First-principles data

* Cl1 Cs3 O4 Te1 in P-43m: GGA-PBEsol shear modulus (Hill average) 8.17 GPa, Young's modulus (Hill average) 21.31 GPa, elastic constant C11 38.03 GPa, elastic constant C12 8.28 GPa, elastic constant C44 5.34 GPa
* Al1 Cd1 Li1 S3 in Cm: SevenNet-0 (machine-learned potential) shear modulus (Hill average) 19.32 GPa, Young's modulus (Hill average) 49.95 GPa, Poisson's ratio (Hill average) 0.293, longitudinal speed of sound in a polycrystal 4.631 km/s, transverse speed of sound in a polycrystal 2.508 km/s, elastic Debye temperature 298.0 K
* PtPd6Au in Fm-3m: EAM (force field) shear modulus (Hill average) 49.31 GPa, Young's modulus (Hill average) 135.8 GPa, elastic constant C11 222.2 GPa, elastic constant C12 164.2 GPa, elastic constant C44 70.34 GPa, Poisson's ratio (Hill average) 0.377
* Cs2Na2MgZnO4 in C2: MACE-MPA-0 (machine-learned potential) shear modulus (Hill average) 19.85 GPa, Young's modulus (Hill average) 51.64 GPa, highest zone-centre vibration of the computed cell 490.0 cm⁻¹, energy of mixing from CsNaZnO2 and CsNaMgO2 in the C2/c structure -1.225 meV/atom, Poisson's ratio (Hill average) 0.301, longitudinal speed of sound in a polycrystal 3.968 km/s